{"compound": "wz-AlN:Li,V with 12.5% Li and 12.5% V as percentages of all cation sites", "system": "zero stress, one Al36Li6V6N48 special quasirandom structure (SQS)", "method": "r2SCAN+rVV10", "Al effective coordination number": 3.9, "average length of bonds to Al [Å]": 1.881, "V effective coordination number": 3.8, "average length of bonds to V [Å]": 1.836, "Li effective coordination number": 3.7, "average length of bonds to Li [Å]": 2.021}
{"compound": "Cd⁺ + S + 2e⁻ channel of gas-phase CdS electron ionization", "method": "B2GP-PLYP-D3(BJ)//ωB97X-D3(BJ)", "remark": "not checked against measurements", "thermodynamic threshold energy at 0 K [eV]": 9.84}
{"compound": "the reaction CHNH2* → CHNH* + H* on Co/Si-terminated CoSi2(110)", "method": "rev-vdW-DF2", "remark": "not checked against measurements", "reaction energy with each species adsorbed separately [eV]": -0.10}
{"compound": "5-atom silver cluster on oxygen-covered Ru(0001) (1/4 monolayer, hcp hollows, 2×2)", "system": "without surface reaction", "method": "RPBE", "remark": "the same calculation in r2SCAN+rVV10 missed its lab check; a larger cell may hold a lower, longer shape", "energy of the heaped or upright form less the flat-lying form [eV]": -0.03}
{"compound": "amorphous mixed oxide of indium, gallium and zinc in the atomic proportions 2:3:1", "system": "Ga atom (bonded to 4 O; 3.69 Å from the defect) at an O vacancy (charge +2; the missing O was bonded to 1 In and 2 Ga; nearest metals In at 2.2 Å, Ga at 2.2 Å, Ga at 2.3 Å, In at 3.4 Å and Zn at 3.4 Å)", "method": "r2SCAN", "remark": "not checked against measurements; a learned potential made the glass; without the cell's charged background, about 0.2 eV higher per unit of positive charge; with the core hole its sign may differ", "ΔE_B(Ga 1s, initial state) with respect to the pristine-film Ga average [eV]": 0.19, "initial-state Ga 1s core-level binding energy shift relative to the same atom in the defect-free structure [eV]": 0.21}
{"compound": "gas-phase ion-pair process e⁻ + SiF2(SH) → SiF2⁺ + SH⁻ + e⁻", "method": "CCSD(T)//ωB97X-D3(BJ)", "remark": "not checked against measurements", "thermodynamic threshold energy at 0 K [eV]": 10.24}
{"compound": "the aqueous cleavage of the Si-O bond of SiF3-OSi(OSiH3)3 (a cluster model of SiO2) by HF2⁻", "system": "3 further explicit waters, etchant at 1 mol/L, associative path", "method": "r2SCAN-D4/SMD//B3LYP-D4", "remark": "this method missed its lab check; no saddle was found, so a constrained structure stands in for it", "free energy of the Si–F bond-forming transition state TS1 relative to the isolated reactants at 25 °C [kJ/mol]": 19.8, "ΔG(TS4) vs. separated reactants (Si–O cleavage, 25 °C) [kJ/mol]": -29.0}
{"compound": "single gas-phase pair of neutral Sn and Os atoms", "system": "lowest electronic state found, head-on collision, vs. center-of-mass energy", "method": "scalar-relativistic PBE0", "remark": "not checked against measurements; lacks spin-orbit coupling, which matters here", "minimum internuclear distance at a collision energy of 1 eV [Å]": 1.954, "minimum internuclear distance at a collision energy of 3 eV [Å]": 1.887, "minimum internuclear distance at a collision energy of 10 eV [Å]": 1.736, "minimum internuclear distance at a collision energy of 30 eV [Å]": 1.522, "minimum internuclear distance at a collision energy of 100 eV [Å]": 1.245}
{"compound": "the gas-phase dissociation Ti(NHMe)(OMe)3 → Ti(OMe)3 + NHMe", "method": "ωB97M-V//ωB97X-D3(BJ)", "remark": "not checked against measurements", "bond dissociation energy at 0 K [eV]": 3.03}
{"compound": "non-crystalline Si3N4 with surface concentrations [NH2] = 4.3 nm⁻² and [NH] = 4.3 nm⁻²", "system": "etch step (*N)2(*NH)SiF + HF(g) → (*N)2SiF2 + *NH2 (HF breaking the Si-N back bond (to *NH), with a neighbouring group of the surface as the proton's relay), Si site, starting coordination 1 F (1.61 Å) + 3 N (1.70, 1.78, 1.82 Å), rupture of the 1.70 Å bond, lateral cell area 1.16 nm²", "method": "RPBE//r2SCAN+rVV10", "remark": "not checked against measurements; one patch of a glass that a learned potential made; one site of one small amorphous model; other bonds change too; the surface is metastable, as it has a lower form", "reaction energy at the most favourable site found (product relative to separated reactants) [eV]": 1.63}
{"compound": "magnesium-doped wurtzite ZnO (25% of cation sites) with dopants only in alternate basal planes", "system": "relaxed lattice, Zn36Mg12O48 simulation cell, single ferroelectric domain", "method": "LDA", "remark": "the same calculation in r2SCAN+rVV10 missed its lab check", "d33 [pm/V]": 13.6, "d31 [pm/V]": -6.4, "d15 [pm/V]": -12.6, "substrate-clamped piezoelectric response d33,f along c [pm/V]": 6.60}
{"compound": "In-doped wurtzite GaN with In on 8.33% of cation sites", "system": "film orientation (0001), -3% biaxial strain, Ga44In4N48 simulation cell, one quasi-random structure", "method": "LDA", "remark": "not checked against measurements", "kt² [%]": 0.7}
{"compound": "pseudomorphic Ti on monolayer MoS2", "system": "3 monolayers", "method": "r2SCAN+rVV10", "electron work function [eV]": 3.96, "minimum first-layer–substrate S distance [Å]": 2.38, "first-layer Bader charge per atom [e]": 0.74, "absolute value of the Hirshfeld-projected spin moment per atom, top layer [Bohr magnetons]": 1.14, "d-band center of the top layer relative to the Fermi level [eV]": 1.04}
{"compound": "amorphous SiO2 with 4.1 Si-CH3 per nm²", "system": "C atom (in a molecule with no bond to the surface; bonded to 2 C and S) of intact adsorbed PhSH, coverage 0.69 per nm²", "method": "r2SCAN on r2SCAN+rVV10 geometries", "remark": "one small patch, and a learned potential made the glass", "atoms-in-molecules (AIM) charge on C in the ground state [e]": -0.27, "Bader atomic charge q(C) in the core-hole final state, hole charge counted [e]": -1.26, "number of electrons gained by the adsorbate on core-hole formation from Bader analysis, which overestimates the charge transfer": 0.07}
{"compound": "melt-quenched amorphous InGaZnO4 (quench rate 270 K/ps)", "system": "O atom (neighbours Zn at 1.90 Å (which has 4 O), Zn at 2.00 Å (4 O), Zn at 2.02 Å (5 O), Zn at 2.10 Å (4 O); 2.6 Å from the defect) at interstitial H (charge -1; as H on metal; nearest metals Zn at 1.7 Å, Zn at 1.7 Å, Zn at 2.4 Å, Zn at 2.5 Å and Zn at 3.0 Å)", "method": "HSE06 ΔSCF on r2SCAN geometries", "remark": "not checked against measurements; a learned potential made the glass; usually not the lowest form at this charge; without the cell's charged background, about 0.2 eV higher per unit of positive charge", "E_B(O 1s) − ⟨E_B(O 1s, defect-free film)⟩ [eV]": -1.07}
{"compound": "gallium nitride GaN", "system": "P at the N position complexed with a N vacancy, charge 0, spin 1/2, about Cs symmetry, nucleus: N with 4 Ga at 1.93 to 1.97 Å, 4.69 Å from the atom with the most spin", "method": "r2SCAN on HSE06 geometries", "¹⁴N NQCC [MHz]": -0.15, "N↑ − N↓ in the atom's Voronoi cell [electrons]": 0.081}